First-principles data

Compound, Symmetry, System, Functional, Result, experiment
CoLi6Cl8 Suzuki phase, -, -3.6% isotropic strain within the (001) plane, DFT-PBE, D_calc 2.426 g/cm³; mean nearest-neighbour (NN) spacing 2.459 Å; minimum distance from Li to its nearest neighbors 2.480 Å; first-shell Li bond distance (max.) 2.672 Å; strain component in the direction normal to (001) 3.804 %, -
PbSe, Cmcm, -, rev-vdW-DF2, me* 0.12 m₀, PbSe (Fm-3m): electron mass = 0.07 m_e (300 K)